Computed values

Within r2SCAN+rVV10, Hf0.5Zr0.5O2, orthorhombic Pbca, antipolar, V_O site fraction 3.12%, uncompensated (0 GPa, Hf16Zr16O62 quasirandom supercell, single configuration) is found to have an average Bader charge of Hf of 2.72 e, an average Bader charge of Zr of 2.55 e and an average Bader charge of O of -1.36 e. t-phase (P42/nmc) HfO2 with an uncompensated O-vacancy concentration of 1.56% of O sites (in-plane lattice fixed to that of the (001)-oriented polar phase under 0% biaxial strain, own lowest-energy orientation, Hf32O63 supercell) was studied in r2SCAN+rVV10, where its average Bader charge of Hf equals 2.70 e and its average Bader charge of O equals -1.37 e. Within r2SCAN+rVV10, the noncentrosymmetric orthorhombic Pca2₁ polymorph of HfO2 ((011) epitaxial film, in-plane biaxial strain +1%) is found to have an average Bader charge of Hf of 2.73 e and an average Bader charge of O of -1.37 e. Within r2SCAN+rVV10, Hf0.5Zr0.5O2 with the monoclinic P21/c crystal structure (epitaxially strained to the (101) plane of the polar phase at -3% biaxial strain, in its own lowest-energy orientation, single Hf16Zr16O64 SQS) (remark: the monoclinic phase is strongly distorted) is found to have an average Bader charge of Hf of 2.73 e, an average Bader charge of Zr of 2.69 e and an average Bader charge of O of -1.35 e. Within r2SCAN+rVV10, polar orthorhombic (Pca21) HfO2 with N on 3.12% of the anion sites and F on 3.12% of the anion sites (no applied stress or strain, modeled with a Hf32O60N2F2 cell) is found to have an average Bader charge of Hf of 2.72 e, an average Bader charge of N of -1.74 e, an average Bader charge of O of -1.37 e and an average Bader charge of F of -0.82 e. polar orthorhombic (Pca21) HfO2 with uncompensated vacancies on 3.12% of the O sites ((111) film at +2% biaxial strain, Hf32O62 cell) was studied in r2SCAN+rVV10, where its average Bader charge of Hf equals 2.65 e and its average Bader charge of O equals -1.37 e. Within r2SCAN+rVV10, polar orthorhombic (Pca21) Hf0.5Zr0.5O2 with S on 3.12% of the anion sites (0 GPa, Hf16Zr16O62S2 quasirandom supercell, single configuration) is found to have an average Bader charge of Hf of 2.71 e, an average Bader charge of Zr of 2.68 e, an average Bader charge of O of -1.35 e and an average Bader charge of S of -1.15 e. monoclinic (P21/c) Hf0.75Zr0.25O2 with uncompensated vacancies on 6.25% of the O sites (stress-free, one quasi-random Hf24Zr8O60 cell) was studied in r2SCAN+rVV10, where its average Bader charge of Hf equals 2.66 e, its average Bader charge of Zr equals 2.23 e and its average Bader charge of O equals -1.36 e. Within r²SCAN, HfC (Fm-3m) is found to have an average Bader charge of Hf of 2.00 e and an average Bader charge of C of -2.00 e. HfB2 (P6/mmm) was studied in r²SCAN, where its average Bader charge of Hf equals 1.69 e and its average Bader charge of B equals -0.85 e. Within r2SCAN+rVV10, tetragonal P42/nmc HfO2 with N occupying 9.38% of anion sites and compensating V_O on 4.69% of O sites (no applied stress or strain, modeled with a Hf32O55N6 cell) is found to have an average Bader charge of Hf of 2.70 e, an average Bader charge of N of -1.81 e and an average Bader charge of O of -1.37 e. the antipolar Pbca phase of Hf0.5Zr0.5O2 with 6.25% of anion sites occupied by N and 3.12% of O sites left vacant for charge compensation (0 GPa, Hf16Zr16O58N4 quasirandom supercell, single configuration) was studied in r2SCAN+rVV10, where its average Bader charge of Hf equals 2.69 e, its average Bader charge of Zr equals 2.67 e, its average Bader charge of O equals -1.36 e and its average Bader charge of N equals -1.76 e. Within r2SCAN+rVV10, t-phase (P42/nmc) HfO2 with an uncompensated O-vacancy concentration of 6.25% of O sites (no applied stress or strain, modeled with a Hf32O60 cell) (remark: the tetragonal cell is distorted, and is tetragonal only on average) is found to have an average Bader charge of Hf of 2.58 e and an average Bader charge of O of -1.38 e.